First-principles data

With r²SCAN, we obtain for SrYPtGa [Amm2, No. 38] an electronic DOS in a window of about ±0.2 eV centered on the Fermi energy of 0.662 states/eV per atom, an average band velocity magnitude at E_F of 3.429 10⁵ m/s, a direction-averaged Drude plasma frequency of 3.068 eV and a direction-averaged resistivity scaling figure of merit (ρ_0λ) of 21.86 10⁻¹⁶ Ω m².
Calculations on CsCu2F3 [Immm, No. 71] with r²SCAN yield a m_e* of 0.62 mₑ.
Calculations on K2AuH5 [I4mm] with PET-OMat-S (machine-learned potential) yield a VRH shear modulus G of 7.01 GPa, a VRH-averaged elastic modulus E of 17.84 GPa, a stiffness matrix element C11 of 22.88 GPa, a stiffness matrix element C12 of 8.02 GPa, a stiffness matrix element C13 of 8.65 GPa and a stiffness matrix element C33 of 21.77 GPa.
With r²SCAN, we obtain for Ta2PdSb3 [P-4m2, No. 115] (constrained to the Zr2PdSb3 lattice) an average nearest-neighbor distance of 2.922 Å and an average nearest-neighbor distance at the 9-coordinate Ta site of 3.003 Å.